Calculated properties

Crystal & System & Theory & Remark & Result \\
\hline
Si–H oxidation reaction between Si(OH)$_2$F-H and CH3C(O)OOH in water & 3 further explicit waters, etchant at 1 mol/L, an alternative to the lowest path found, multistep oxidation & r2SCAN-D4/SMD//B3LYP-D4 & this method missed its lab check & Gibbs free energy barrier at 25 °C (largest rise from the reactants or any preceding minimum) 46.1 kJ mol⁻¹ \\
HF$_2$⁻-induced rupture of the Si–Si bond in the model SiGe cluster SiH$_2$(OH)-Si(SiH$_3$)$_2$GeH$_3$ in water & 3 further explicit waters, etchant at 1 mol/L, an alternative to the lowest path found, associative path & PBE0-D3(BJ)/SMD//B3LYP-D4 & this method missed its lab check; rough, as a constrained structure stands in for a saddle & Gibbs free energy barrier at 25 °C (largest rise from the reactants or any preceding minimum) 83.4 kJ mol⁻¹ \\
the aqueous cleavage of the V-O bond of VO(OH)2-OVO(OH)2 (a cluster model of V2O5) by F⁻ & 3 further explicit waters, etchant at 1 mol/L, a path on which the metal first binds the new group & r2SCAN-D4/SMD//B3LYP-D4 & this method missed its lab check; the metal has fewer neighbors than in many solids, so may react far more easily than its film; the metal may hold too few waters; ωB97M-V's barriers on metals are below measured ones; forms with a further bridge, which can be much lower, were left out & Gibbs free energy barrier at 25 °C (largest rise from the reactants or any preceding minimum) 47.0 kJ mol⁻¹; log₁₀(k$_{TST}$/s⁻¹) per bond (25 °C, [etchant] = 1 M) 4.6 \\
aqueous reaction of NH$_3$ with Si(NH$_2$)$_3$–NHSiH$_3$ (a molecular model of silicon nitride) to cleave the Si–N linkage & 3 further explicit waters, etchant at 1 mol/L, associative path & ωB97M-V/SMD//B3LYP-D4 & this method missed its lab check; ωB97M-V's Si-N barriers are far below those from measured etch rates & Gibbs free energy barrier at 25 °C (largest rise from the reactants or any preceding minimum) 109.7 kJ mol⁻¹; log₁₀(k$_{TST}$/s⁻¹) per bond (25 °C, [etchant] = 1 M) -6.4; decimal logarithm of the second-order Eyring rate coefficient per bond in dm³ mol⁻¹ s⁻¹ at 25 °C and infinite dilution -6.4 \\